{"compound": "zinc-blende CuBr", "method": "PET-MAD-S 1.6 (machine-learned potential)", "formation energy per atom [eV per atom]": -0.42, "experiment": "formation enthalpy = -104.6 kJ/mol (298 K)"}